{"formula": "Se8 Sn1 V2 Zr1", "sg": "C2", "case": "2D form, 1 layer", "xc": "rVV10", "work function [eV]": 5.64}
{"formula": "(110) Ca1 Co1 H6 Li1 surface", "sg": "F-43m", "case": "4.7 Å film", "xc": "HSEsol", "theoretical band gap [eV]": 4.63}
{"formula": "Cu2 Ga1 Y2", "sg": "C2/c", "xc": "MACE-MPA-0 (machine-learned potential)", "remark": "without LO-TO splitting", "top optical phonon [cm⁻¹]": 181}
{"formula": "TaAs", "sg": "I41md", "case": "Cd substituting for Ta, 1 in 18", "xc": "rev-vdW-DF2", "remark": "doubtful: it includes the strain energy of another functional's geometry", "substitution energy [eV]": 3.24}
{"formula": "high-pressure clinoenstatite (magnesium metasilicate)", "case": "C-on-O substitution (C_O) (4-fold site), 1 in 24", "xc": "DFT-LDA", "remark": "doubtful: it includes the strain energy of another functional's geometry", "substitution energy [eV]": 10.29}
{"formula": "Ni6SnTe2", "sg": "I4mm", "case": "(100) surface, 3.7 Å film", "xc": "optB88-vdW", "work function [eV]": 4.69}
{"formula": "(001) Mn1 P1 Rh1 surface", "sg": "Pnma", "case": "3.5 Å film", "xc": "GGA-PBEsol", "density of states within about 0.2 eV of the Fermi level [states/eV per atom]": 0.613, "spin polarisation near the Fermi level [%]": -9.88, "largest spin moment on one atom [μB]": 3.675}
{"formula": "La2 Nb1 O8 Ta1", "sg": "P2", "xc": "GW (G₀W₀@r2SCAN)", "theoretical widest gap near the Fermi level [eV]": 5.310, "theoretical gap between filled and empty levels [eV]": 5.310}
{"formula": "Ag2 Rb2 Se2 Te2 Zr1", "sg": "C2", "case": "neutral Rb vacancy (V_Rb), 36-atom cell, from the pure elements", "xc": "HSE", "remark": "doubtful: it includes the strain energy of another functional's geometry", "defect formation energy [eV]": 3.16}
{"formula": "K2 Na1 Nb1 Se4", "case": "(100) slab, about 12 Å thick (on the ordered crystal's own axes), with Te for the outermost Se", "xc": "HSE", "theoretical band gap [eV]": 2.09}
{"formula": "Pd2 Si2 Zr1", "sg": "Cmc2_1", "xc": "r²SCAN", "lattice constant a [Å]": 3.837, "lattice constant b [Å]": 11.24, "lattice constant c [Å]": 7.341}
{"formula": "La1 Sc1 Zn2", "sg": "P4/mmm", "case": "Ca-on-La substitution (Ca_La), 1 in 8", "xc": "HSE", "density of states within about 0.4 eV of the Fermi level [states/eV per atom]": 0.690}
{"formula": "I3 Sb1 Zn3", "sg": "Pm", "case": "neutral Zn on the Sb site (Zn_Sb), 28-atom cell, from the pure elements", "xc": "HSE", "remark": "doubtful: it includes the strain energy of another functional's geometry", "defect formation energy [eV]": 2.72}
{"formula": "(010) sodium ozonide surface", "sg": "Imm2", "case": "13.5 Å film", "xc": "HISS", "density of states within about 0.2 eV of the Fermi level [states/eV per atom]": 0.230}
{"formula": "Cu2HgSiSe4", "sg": "Pmn21", "case": "Ti substituting for Hg, 1 in 4", "xc": "r²SCAN", "net spin moment of the cell [μB]": 1.926, "largest spin moment on one atom [μB]": 1.535}
{"formula": "Fe4Al3B2", "sg": "P4/mmm", "xc": "DFT-LDA", "density of states within about 0.4 eV of the Fermi level [states/eV per atom]": 0.562}
{"formula": "Ag1 Co1 H6 K2", "sg": "P-3m1", "case": "neutral interstitial K (K_i), 30-atom cell", "xc": "r²SCAN", "theoretical widest gap near the Fermi level [eV]": 1.940, "theoretical gap between filled and empty levels [eV]": 0.000}
{"formula": "Ge5Si2C", "sg": "Cmm2", "xc": "r2SCAN+rVV10", "remark": "doubtful", "density of states within about 0.4 eV of the Fermi level [states/eV per atom]": 0.067}
{"formula": "calcium magnesium oxide", "case": "(010) slab, about 9 Å thick", "xc": "HSE", "ionization potential [eV]": 5.26}
{"formula": "(10-10) C3 Nb1 Ti2 surface", "sg": "P-3m1", "case": "8.0 Å film", "xc": "HSE12", "work function [eV]": 4.05}
{"formula": "Al1 Ti2", "sg": "I4/mmm", "case": "Pb-on-Al substitution (Pb_Al), 1 in 9", "xc": "r2SCAN+SOC", "substitution energy [eV]": 0.87}
{"formula": "hcp Ni", "sg": "P63/mmc", "case": "Pt substituting for Ni, 1 in 36", "xc": "r²SCAN", "density of states within about 0.4 eV of the Fermi level [states/eV per atom]": 1.382, "spin polarisation near the Fermi level [%]": -77.86, "net spin moment of the cell [μB]": 24.31, "largest spin moment on one atom [μB]": 0.780}
{"formula": "Au5 Cr3", "sg": "Cmmm", "xc": "GGA-PBEsol", "remark": "not the ground state", "bulk modulus [GPa]": 138}
{"formula": "Hf2Ti3Si4", "sg": "P21/c", "xc": "GGA-PBEsol", "energy of formation [eV per atom]": -0.95}